DFT results

Cu(acac)2 adsorbed on Al-terminated θ-CuAl2(001) (acac: acetylacetonate) was studied in detailed balance with unit sticking on RPBE//rev-vdW-DF2 (remark: the same calculation in rev-vdW-DF2 missed its lab check on binding energies; a bond is so stretched that an adsorbate may be little more than its pieces), where its log10 k_des (s⁻¹) at 200 °C equals -2.4, its log10 k_des (s⁻¹) at 300 °C equals 1.5 and its log10 k_des (s⁻¹) at 400 °C equals 4.1.
Within detailed balance with unit sticking on optB88-vdW//rev-vdW-DF2, CH3C(O)NCH2 adsorbed on Cu(111) (remark: the same calculation in rev-vdW-DF2 missed its lab check on binding energies) is found to have a log10 k_des (s⁻¹) at 200 °C of 5.2, a log10 k_des (s⁻¹) at 300 °C of 7.5 and a log10 k_des (s⁻¹) at 400 °C of 9.1.
Ir(211) with adsorbed N2 was studied in detailed balance with unit sticking on rev-vdW-DF2 (remark: this method missed its lab check on binding energies), where its log10 k_des (s⁻¹) at 200 °C equals 5.4, its log10 k_des (s⁻¹) at 300 °C equals 7.0 and its log10 k_des (s⁻¹) at 400 °C equals 8.2.
CH3 adsorbed on Mo(110) was studied in detailed balance with unit sticking on rev-vdW-DF2 (remark: this method missed its lab check on binding energies), where its log10 k_des (s⁻¹) at 200 °C equals -11.1, its log10 k_des (s⁻¹) at 300 °C equals -6.3 and its log10 k_des (s⁻¹) at 400 °C equals -2.9.
Within detailed balance with unit sticking on r2SCAN+rVV10//rev-vdW-DF2, SiH4 adsorbed on Si-terminated PtSi(011) (axes b < a < c) (remark: the same calculation in rev-vdW-DF2 missed its lab check on binding energies) is found to have a log10 k_des (s⁻¹) at 200 °C of 11.6, a log10 k_des (s⁻¹) at 300 °C of 11.8 and a log10 k_des (s⁻¹) at 400 °C of 11.9.
Within detailed balance with unit sticking on r2SCAN+rVV10//rev-vdW-DF2, chd adsorbed on Rh(111) (chd: 1,3-cyclohexadiene) (remark: the same calculation in rev-vdW-DF2 missed its lab check on binding energies; the slab's lower magnetic state isn't used) is found to have a log10 k_des (s⁻¹) at 200 °C of -11.5, a log10 k_des (s⁻¹) at 300 °C of -6.3 and a log10 k_des (s⁻¹) at 400 °C of -2.7.
SiH4 adsorbed on Co(0001) was studied in detailed balance with unit sticking on optB88-vdW//rev-vdW-DF2 (remark: the same calculation in rev-vdW-DF2 missed its lab check on binding energies; some starts fell apart, so it may be short-lived), where its log10 k_des (s⁻¹) at 200 °C equals -3.0, its log10 k_des (s⁻¹) at 300 °C equals 0.1 and its log10 k_des (s⁻¹) at 400 °C equals 2.2.
Al(Me-amd)(C2H5)2 adsorption on the Al/Rh-terminated (110) surface of RhAl (Me-amd: N,N'-dimethylacetamidinate) was studied in detailed balance with unit sticking on r2SCAN+rVV10//rev-vdW-DF2 (remark: the same calculation in rev-vdW-DF2 missed its lab check on binding energies), where its log10 k_des (s⁻¹) at 200 °C equals -0.1, its log10 k_des (s⁻¹) at 300 °C equals 3.6 and its log10 k_des (s⁻¹) at 400 °C equals 6.2.
Within detailed balance with unit sticking on RPBE//rev-vdW-DF2, C2H2 adsorbed on the Si-terminated CoSi2(111) surface (remark: the same calculation in rev-vdW-DF2 missed its lab check on binding energies) is found to have a log10 k_des (s⁻¹) at 200 °C of -1.5, a log10 k_des (s⁻¹) at 300 °C of 1.8 and a log10 k_des (s⁻¹) at 400 °C of 4.1.
Within detailed balance with unit sticking on optB88-vdW//rev-vdW-DF2, Ni(dmap)2 adsorbed on Ni-terminated δ-Ni2Si(100) (axes b < a < c) (dmap: 1-dimethylamino-2-propoxide) (remark: the same calculation in rev-vdW-DF2 missed its lab check on binding energies) is found to have a log10 k_des (s⁻¹) at 200 °C of -10.5, a log10 k_des (s⁻¹) at 300 °C of -5.5 and a log10 k_des (s⁻¹) at 400 °C of -1.9.
Within detailed balance with unit sticking on optB88-vdW//rev-vdW-DF2, the 1,3-cyclohexadiene/Ru(0001) adsorption system (chd: 1,3-cyclohexadiene) (remark: the same calculation in rev-vdW-DF2 missed its lab check on binding energies) is found to have a log10 k_des (s⁻¹) at 200 °C of -6.4, a log10 k_des (s⁻¹) at 300 °C of -2.1 and a log10 k_des (s⁻¹) at 400 °C of 0.8.
Within detailed balance with unit sticking on r2SCAN+rVV10//rev-vdW-DF2, the MoF6 adsorbate on a Mo/Si-terminated (110) slab of tetragonal MoSi2 (remark: the same calculation in rev-vdW-DF2 missed its lab check on binding energies) is found to have a log10 k_des (s⁻¹) at 200 °C of -11.3, a log10 k_des (s⁻¹) at 300 °C of -6.7 and a log10 k_des (s⁻¹) at 400 °C of -3.5.
Within detailed balance with unit sticking on optB88-vdW//rev-vdW-DF2, chd adsorbed on Ru/Si-terminated CsCl-type RuSi(110) (chd: 1,3-cyclohexadiene) (remark: the same calculation in rev-vdW-DF2 missed its lab check on binding energies) is found to have a log10 k_des (s⁻¹) at 200 °C of 3.9, a log10 k_des (s⁻¹) at 300 °C of 6.4 and a log10 k_des (s⁻¹) at 400 °C of 8.1.
Within detailed balance with unit sticking on rev-vdW-DF2, W(110) with adsorbed AlF (remark: this method missed its lab check on binding energies) is found to have a log10 k_des (s⁻¹) at 200 °C of -11.8, a log10 k_des (s⁻¹) at 300 °C of -7.1 and a log10 k_des (s⁻¹) at 400 °C of -3.8.
Within detailed balance with unit sticking on optB88-vdW//rev-vdW-DF2, HCN adsorbed on the silicon-terminated (021) face of the C49 polymorph of TiSi2 (a axis shortest, b axis longest) (remark: the same calculation in rev-vdW-DF2 missed its lab check on binding energies) is found to have a log10 k_des (s⁻¹) at 200 °C of -2.6, a log10 k_des (s⁻¹) at 300 °C of 0.8 and a log10 k_des (s⁻¹) at 400 °C of 3.2.
CH3C(CH2)CH3 adsorbed on Si-terminated Mo3Si(110) was studied in detailed balance with unit sticking on rev-vdW-DF2 (remark: this method missed its lab check on binding energies), where its log10 k_des (s⁻¹) at 200 °C equals 10.5, its log10 k_des (s⁻¹) at 300 °C equals 11.4 and its log10 k_des (s⁻¹) at 400 °C equals 12.0.
SiClF3 adsorbed on the Si-terminated TaSi2(10-12) surface was studied in detailed balance with unit sticking on rev-vdW-DF2 (remark: this method missed its lab check on binding energies), where its log10 k_des (s⁻¹) at 200 °C equals 13.3, its log10 k_des (s⁻¹) at 300 °C equals 13.6 and its log10 k_des (s⁻¹) at 400 °C equals 13.8.
NH3 on the mixed aluminum/iridium-terminated IrAl (110) surface was studied in detailed balance with unit sticking on RPBE//rev-vdW-DF2 (remark: the same calculation in rev-vdW-DF2 missed its lab check on binding energies), where its log10 k_des (s⁻¹) at 200 °C equals 11.4, its log10 k_des (s⁻¹) at 300 °C equals 12.0 and its log10 k_des (s⁻¹) at 400 °C equals 12.4.
HBr adsorbed on Si-terminated TiSi(210) (axes b < c < a) was studied in detailed balance with unit sticking on optB88-vdW//rev-vdW-DF2 (remark: the same calculation in rev-vdW-DF2 missed its lab check on binding energies), where its log10 k_des (s⁻¹) at 200 °C equals 9.2, its log10 k_des (s⁻¹) at 300 °C equals 10.1 and its log10 k_des (s⁻¹) at 400 °C equals 10.7.
CH3CN on the mixed cobalt/silicon-terminated CoSi (100) surface was studied in detailed balance with unit sticking on optB88-vdW//rev-vdW-DF2 (remark: the same calculation in rev-vdW-DF2 missed its lab check on binding energies), where its log10 k_des (s⁻¹) at 200 °C equals 3.7, its log10 k_des (s⁻¹) at 300 °C equals 5.9 and its log10 k_des (s⁻¹) at 400 °C equals 7.4.
Within detailed balance with unit sticking on rev-vdW-DF2, WOI4 adspecies on the Si termination of tetragonal WSi2(112) (remark: this method missed its lab check on binding energies; the surface itself rearranges; some starts fell apart, so it may be short-lived) is found to have a log10 k_des (s⁻¹) at 200 °C of -20.0, a log10 k_des (s⁻¹) at 300 °C of -13.4 and a log10 k_des (s⁻¹) at 400 °C of -8.7.
Within detailed balance with unit sticking on rev-vdW-DF2, CH3 on the mixed hafnium/nitrogen-terminated HfN (100) surface (remark: this method missed its lab check on binding energies; the program warned about an electronic state) is found to have a log10 k_des (s⁻¹) at 200 °C of -10.1, a log10 k_des (s⁻¹) at 300 °C of -5.7 and a log10 k_des (s⁻¹) at 400 °C of -2.7.
HiPr-amd adsorbed on Al/Ni-terminated NiAl(110) (HiPr-amd: N,N'-diisopropylacetamidine) was studied in detailed balance with unit sticking on rev-vdW-DF2 (remark: this method missed its lab check on binding energies), where its log10 k_des (s⁻¹) at 200 °C equals 4.6, its log10 k_des (s⁻¹) at 300 °C equals 7.1 and its log10 k_des (s⁻¹) at 400 °C equals 8.8.
HCl adsorbed on Al-terminated γ-TiAl(110) was studied in detailed balance with unit sticking on r2SCAN+rVV10//rev-vdW-DF2 (remark: the same calculation in rev-vdW-DF2 missed its lab check on binding energies; the slab's lower magnetic state isn't used), where its log10 k_des (s⁻¹) at 200 °C equals 11.6, its log10 k_des (s⁻¹) at 300 °C equals 12.0 and its log10 k_des (s⁻¹) at 400 °C equals 12.2.
CpH adsorbed on Al-terminated RuAl(100) was studied in detailed balance with unit sticking on r2SCAN+rVV10//rev-vdW-DF2 (remark: the same calculation in rev-vdW-DF2 missed its lab check on binding energies), where its log10 k_des (s⁻¹) at 200 °C equals 3.2, its log10 k_des (s⁻¹) at 300 °C equals 5.7 and its log10 k_des (s⁻¹) at 400 °C equals 7.5.
Within detailed balance with unit sticking on rev-vdW-DF2, Al(CH3CH(CH2)CH3)2Cl adsorbed on Al/Co-terminated CoAl(110) (remark: this method missed its lab check on binding energies; some starts fell apart, so it may be short-lived) is found to have a log10 k_des (s⁻¹) at 200 °C of -3.4, a log10 k_des (s⁻¹) at 300 °C of 0.4 and a log10 k_des (s⁻¹) at 400 °C of 3.1.
tmeda adsorbed on Ni/Si-terminated NiSi(111) (tmeda: tetramethylethylenediamine) was studied in detailed balance with unit sticking on optB88-vdW//rev-vdW-DF2 (remark: the same calculation in rev-vdW-DF2 missed its lab check on binding energies), where its log10 k_des (s⁻¹) at 200 °C equals 1.6, its log10 k_des (s⁻¹) at 300 °C equals 4.6 and its log10 k_des (s⁻¹) at 400 °C equals 6.7.
SiH2Cl2 adsorbed on Si/Ti-terminated Ti5Si3(0001) was studied in detailed balance with unit sticking on optB88-vdW//rev-vdW-DF2 (remark: the same calculation in rev-vdW-DF2 missed its lab check on binding energies; the program warned about an electronic state; some starts fell apart, so it may be short-lived), where its log10 k_des (s⁻¹) at 200 °C equals -9.9, its log10 k_des (s⁻¹) at 300 °C equals -5.2 and its log10 k_des (s⁻¹) at 400 °C equals -1.9.
adsorbed Rh(CH2CHCH2)(CO)2 on the Si-terminated (011) surface of MnP-type RhSi (axis convention b < a < c) was studied in detailed balance with unit sticking on r2SCAN+rVV10//rev-vdW-DF2 (remark: the same calculation in rev-vdW-DF2 missed its lab check on binding energies), where its log10 k_des (s⁻¹) at 200 °C equals -13.4, its log10 k_des (s⁻¹) at 300 °C equals -7.7 and its log10 k_des (s⁻¹) at 400 °C equals -3.7.
Al(N(CH3)2)2(CH3) adsorbed on Al-terminated Al3Ti(110) was studied in detailed balance with unit sticking on rev-vdW-DF2 (remark: this method missed its lab check on binding energies), where its log10 k_des (s⁻¹) at 200 °C equals -6.4, its log10 k_des (s⁻¹) at 300 °C equals -1.7 and its log10 k_des (s⁻¹) at 400 °C equals 1.5.
SiH3Cl adsorbed on Si-terminated IrSi(011) (axes b < a < c) was studied in detailed balance with unit sticking on optB88-vdW//rev-vdW-DF2 (remark: the same calculation in rev-vdW-DF2 missed its lab check on binding energies; some starts fell apart, so it may be short-lived), where its log10 k_des (s⁻¹) at 200 °C equals 10.9, its log10 k_des (s⁻¹) at 300 °C equals 11.5 and its log10 k_des (s⁻¹) at 400 °C equals 11.9.
HCN adsorbed on Ni(111) was studied in detailed balance with unit sticking on r2SCAN+rVV10//rev-vdW-DF2 (remark: the same calculation in rev-vdW-DF2 missed its lab check on binding energies), where its log10 k_des (s⁻¹) at 200 °C equals -3.2, its log10 k_des (s⁻¹) at 300 °C equals 0.3 and its log10 k_des (s⁻¹) at 400 °C equals 2.7.